Calculations on a freestanding Hf0.5Zr0.5O2 membrane with (011) faces and 8 cation layers, derived from the polar oIII polymorph (Pca2_1) (polarization along the c axis, alternating Hf/Zr layers, coverage of 5 H2O per 37 Å² on each surface) with r2SCAN+rVV10 (remark: not checked against measurements) yield a mean bond length in cation layer 1 (counted from the polarization's positive face) of 2.125 Å, a mean bond length in cation layer 2 (counted from the polarization's positive face) of 2.139 Å, a mean bond length in cation layer 3 (counted from the polarization's positive face) of 2.127 Å, a mean bond length in cation layer 4 (counted from the polarization's positive face) of 2.129 Å, a mean bond length in cation layer 5 (counted from the polarization's positive face) of 2.121 Å and a mean bond length in cation layer 6 (counted from the polarization's positive face) of 2.132 Å.